Calculated properties

compound & space group & system & method & result \\
\hline
rhombohedral Y$_2$ZnFe$_3$ & No. 166 & - & HISS & N(E) within ~0.2 eV of E$_F$ 0.485 states/eV per atom; spin polarization P close to the Fermi level 7.63 %; largest atomic spin magnetic moment 3.153 Bohr magnetons \\
rhombohedral V$_2$Ta$_3$ & No. 166 & - & HSE06 & N(E) within ~0.2 eV of E$_F$ 0.958 states/eV per atom; Hill shear modulus 54.33 GPa; isotropic Young's modulus in the Voigt–Reuss–Hill (VRH) scheme 149.4 GPa; elastic stiffness coefficient c$_{11}$ 259.4 GPa; elastic stiffness coefficient c$_{12}$ 163.7 GPa; elastic stiffness coefficient c$_{13}$ 164.5 GPa \\
tetragonal Sr$_2$RuRhSi$_2$ & No. 115 & - & WC & N(E) within ~0.2 eV of E$_F$ 0.577 states/eV per atom \\
Sn3Si7 & I-4m2 & -1.5% biaxial strain in the (001) plane & HSE12s & N(E) within ~0.2 eV of E$_F$ 0.078 states/eV per atom; E$_{strained}$ − E$_{unstrained}$ 4.924 meV atom⁻¹; average in-plane stress (tensile positive) -2.236 GPa \\
SrGaN & P4/nmm & -2% uniaxial strain along [100] & r2SCAN & N(E) within ~0.2 eV of E$_F$ 0.166 states/eV per atom; E$_{strained}$ − E$_{unstrained}$ 2.131 meV atom⁻¹; tension-positive uniaxial stress -1.879 GPa \\
InGaPSb & R3m & +3.6% uniaxial strain along [0001] & PBEsol & N(E) within ~0.2 eV of E$_F$ 0.116 states/eV per atom; E$_{strained}$ − E$_{unstrained}$ 9.969 meV atom⁻¹; tension-positive uniaxial stress 3.172 GPa \\
IrSnTe4 & C2/m & - & LDA & N(E) within ~0.2 eV of E$_F$ 0.416 states/eV per atom \\
CsCl-type MgLa & - & - & r2SCAN & N(E) within ~0.2 eV of E$_F$ 1.034 states/eV per atom; Fermi velocity averaged over the Fermi surface 3.514 10⁵ m/s; Hill shear modulus 20.99 GPa; isotropic Young's modulus in the Voigt–Reuss–Hill (VRH) scheme 52.34 GPa; elastic stiffness coefficient c$_{11}$ 46.36 GPa; elastic stiffness coefficient c$_{12}$ 28.53 GPa \\
orthorhombic ZrAgInAl & No. 47 & - & MS-B86bl & N(E) within ~0.2 eV of E$_F$ 0.362 states/eV per atom; Fermi velocity averaged over the Fermi surface 5.983 10⁵ m/s \\
cubic Nb$_3$Ir & No. 223 & biaxially strained by +0.5% in the (001) plane & r2SCAN & N(E) within ~0.2 eV of E$_F$ 0.563 states/eV per atom; E$_{strained}$ − E$_{unstrained}$ 1.344 meV atom⁻¹; average in-plane stress (tensile positive) 2.490 GPa \\
hexagonal Zr$_3$O & No. 182 & - & HSE06 & N(E) within ~0.2 eV of E$_F$ 0.490 states/eV per atom \\
trigonal ZrCo$_2$P$_2$ & No. 164 & under 4.5 GPa & r²SCAN+rVV10 & N(E) within ~0.2 eV of E$_F$ 0.788 states/eV per atom \\